DFT results

Calculations on gaseous InO2⁺ (singlet, cation of: indium dioxide) with ωB97M-V//ωB97X-D3(BJ) (remark: a ground state's spin is unsure; spin-contaminated) yield an electronic energy difference (triplet minus singlet) of 0.01 eV.
Calculations on a Ti atom (in Cl3Ti; bonded to 3 Cl, and to 2 O of the surface) of the adsorbed product of the step O-H* + TiCl4 → O-TiCl3* + HCl on hydroxylated monoclinic HfO₂(1̄11) surface (2.3 terminal OH/nm², 2.3 bridging OH/nm²) (adsorbed at an areal density of 0.76/nm²) with r2SCAN on r2SCAN+rVV10 geometries (remark: the product may have lower forms; less sure, as electrons probably drifted into a level that the hole pulls down) yield a Bader charge on core-ionised Ti, counting the hole's positive charge of 1.87 e and an extra electrons in the adsorbate's Bader volumes with the core hole relative to the ground state (overestimate of charge transfer) of 0.61.
With PBEsol, we obtain for a lone Co adatom on a single pseudomorphic Co layer supported on Cu(100) (remark: the same calculation in r2SCAN+rVV10 missed its lab check on metal adatoms; the added element's arrangement is assumed) an energy of adsorption from the free atom (negative for stable adsorption) of -5.472 eV.
With PBEsol, we obtain for a Rh monomer on bare InAs(110) (remark: the same calculation in r2SCAN+rVV10 missed its lab check on barriers; the adatom is metastable, as it's lower once it enters or rearranges the surface; it lies within the top layers, so is no ordinary adatom) an adatom migration barrier for hopping in the most favourable direction of 0.672 eV and a hopping diffusion barrier E_hop along the next-easiest direction after the easiest of 1.851 eV.
With r²SCAN, we obtain for a Mo interstitial (Moᵢ) in 4H-SiC (P6₃mc) (4H polytype, charge 0, atom: C with 4 Si at 1.87 to 2.02 Å and 1 Mo at 2.31 Å, 2.3 Å from the defect) a net Bader charge on C in the ground state of -2.55 e and a defect-induced change in the Bader charge on carbon of 0.18 e.
With DD-PBE0, we obtain for F on O's site in amorphous In-Ga-Zn oxide (In:Ga:Zn = 2:1:1) (at an O site originally bonded to Ga at 1.86 Å, Ga at 1.90 Å, In at 2.05 Å, Fermi level at the conduction band minimum, against ½F2 and ½O2) (remark: a learned potential made the glass; not checked against measurements; one site in one model; includes a lasting rearrangement of the glass) an E_f (q = -1) of -0.88 eV.
Calculations on the gas-phase dissociation MoO2Me → Mo(O)Me + O with ωB97M-V//ωB97X-D3(BJ) (remark: not checked against measurements) yield a bond dissociation energy D_0 of 6.36 eV.
With r²SCAN, we obtain for O vacancy with added S near the amorphous HfO₂/amorphous In₂O₃ interface (within non-crystalline In₂O₃, 0.6 Å from interface no. 1) (remark: one site in one model; the glass itself may hold the carrier; the passivant doesn't stay bonded at the defect; includes a wider rearrangement of the stack; the same calculation in HSE06 missed its lab check) a thermodynamic charge-state transition energy (+4/+2) measured from the valence band top of amorphous In₂O₃ of 0.92 eV.
Calculations on rutile TiO2 with 3 Ce for Ti in 8 formula units (one quasi-random cell, stress-free, space group C2) with DD-PBE0 on r2SCAN+rVV10 geometries (remark: not checked against measurements) yield a computed bandgap of 3.24 eV.
Calculations on one triplet O2 molecule in hydrogenated amorphous carbon (a-C:H) with 36% H (modelled as C96H54) (at one cell's bottleneck, in a ring of 21 C atoms, centred 1.44 Å from the nearest atom of the undisturbed glass, closest contact O to H 1.94 Å) with PBE0-D3(BJ) on r2SCAN+rVV10 geometries (remark: not checked against measurements; the glass is a bond-switching model; the search can miss sites where the gas takes an electron or reacts; another electronic state may be lower) yield an overall diffusion barrier along the optimal minimum-energy path (MEP) through the glass, referenced to the lowest-energy site of 1.35 eV.
With PBE0-D3(BJ)/SMD//B3LYP-D4, we obtain for the aqueous oxidation of the Si-Si bond of Si(OH)-Si under the dimer of a nine-atom cage cut from Si(100) and capped with H (a cluster model of silicon) by HO2⁻ (3 additional explicit water molecules, 1 M etchant, stepwise oxidation) (remark: this method missed its lab check) a G(reactant complex) − G(separated reactants) at 25 °C of -21.4 kJ mol⁻¹, a free energy of the Si–O bond-forming transition state TS1 relative to the isolated reactants at 25 °C of 17.6 kJ mol⁻¹, a G(adduct intermediate) − G(separated reactants) at 25 °C of -2.9 kJ mol⁻¹, a ΔG(TS2) vs. separated reactants (Si–O formation, Si–Si and O–O scission, H transfer, 25 °C) of 8.4 kJ mol⁻¹ and a ΔG(separated reactants → product complex) at 25 °C of -495.2 kJ mol⁻¹.
Calculations on SiO* → O* + Si* on Ru(101̄1) with harmonic transition-state theory on optB88-vdW//rev-vdW-DF2 (remark: the same calculation in rev-vdW-DF2 missed its lab check on barriers) yield a log10 of the forward rate constant in s⁻¹ at 200 °C of 8.2, a log10 of the forward rate constant in s⁻¹ at 300 °C of 9.0, a log10 of the forward rate constant in s⁻¹ at 400 °C of 9.6, a log10(k_rev/s⁻¹) at 300 °C, per site at unit coverages of 4.5 and a log10 γ at 300 °C, γ = reaction probability per gas-surface collision of 0.0.
With HSE06 on r2SCAN geometries, we obtain for an In atom (bonded to 5 O; 3.00 Å from the defect) at interstitial H (charge -1; as H on metal; nearest metals Zn at 1.8 Å, In at 1.8 Å, Zn at 3.0 Å, Ga at 3.0 Å and In at 3.0 Å) in a-InGaZnO (In:Ga:Zn = 2:1:2) (remark: such values missed their lab check, which had only other elements; a learned potential made the glass; usually not the lowest form at this charge; includes a lasting rearrangement of the glass) a ¹¹⁵In quadrupole coupling C_Q (eQV_zz/h) of 145 MHz.
With DD-PBE0, we obtain for F on O's site in amorphous In-Ga-Zn oxide (In:Ga:Zn = 1:4:1) (at an O site originally bonded to Ga at 1.81 Å, Ga at 1.87 Å, Zn at 1.94 Å) (remark: a learned potential made the glass; not checked against measurements; one site in one model) an O vacancy filling energy relative to ½F₂ (q = 0 empty, q = +1 filled, E_F at the CBM, negative if exothermic) of -3.37 eV and an O vacancy filling energy relative to ½F₂ (q = +2 empty, q = +1 filled, E_F at the CBM, negative if exothermic) of -4.83 eV.
Calculations on a Ga atom (bonded to 4 O at 1.83 to 1.91 Å) in a-InGaZnO (In:Ga:Zn = 1:3:6) (defect-free, melt-quenched sample 1) with r2SCAN with semicore states (remark: such values missed their lab check; a learned potential made the glass) yield a C_Q(⁷¹Ga) of 23.3 MHz.
Calculations on the transition state of the gas-phase reaction SiCl3(CH2CH2CH3) + cyclo[NHSiH2NHSiH2] → SiCl2(CH2CH2CH3)(cyclo[NSiH2NHSiH2]) + HCl (singlet path; second reactant: a molecular model of a silazane ring of two Si; surface modeled: silicon nitride) with ωB97X-D3(BJ) yield a bond-breaking Si···Cl distance of 2.81 Å, a Mayer bond order of the breaking Si–Cl bond of 0.35, a bond-breaking H···N distance of 1.08 Å, a Mayer bond order of the breaking H–N bond of 0.69, a length of the forming Si–N bond of 1.80 Å and a Mayer bond order of the forming Si-N bond of 0.93.